## InGeO3 [P-31m]
r²SCAN+rVV10 results
magnetic moment: 0.00 μB/atom

## HfNbPt6 [P6_3/mmc]
r2SCAN results
magnetic moment: 0.00 μB/atom

## Ti5Ga3B [P6_3/mcm]
r2SCAN results
magnetic moment: 0.00 μB/atom

## Hf2AlC MAX phase [P6_3/mmc]
PBEsol results
magnetic moment: 0.00 μB/atom

## ordered Hf0.25Ti0.75C [Pm-3m]
r2SCAN results
magnetic moment: 0.00 μB/atom

## In2IrO6 [P42/mnm]
r2SCAN results
magnetic moment: 0.00 μB/atom

## CaAg2O4 [I41/a]
r²SCAN+rVV10 results
magnetic moment: 0.00 μB/atom

## LuMoO4 [P2/c]
HSE06 results
magnetic moment: 0.00 μB/atom

## GeNbTe6 [C2/m]
r²SCAN+rVV10 results
magnetic moment: 0.00 μB/atom

## CaTbPt6 [P4/mmm]
r2SCAN results
remark: 4f moments left out
magnetic moment: 0.00 μB/atom

## CuCd2AlSe4 [I-4]
r2SCAN results
magnetic moment: 0.00 μB/atom

## Sr2Bi2O2Te3 [C2/m]
r²SCAN+rVV10 results
magnetic moment: 0.00 μB/atom

## tin hexathiohypodiphosphate [R-3]
r²SCAN+rVV10 results
magnetic moment: 0.00 μB/atom

## Ca6In2O [Fm-3m]
r2SCAN results
magnetic moment: 0.20 μB/atom

## PtZnGe [Pnma]
r2SCAN results
magnetic moment: 0.00 μB/atom

## TlHo5Te4 [I4/m]
r2SCAN results
remark: 4f moments left out
magnetic moment: 0.00 μB/atom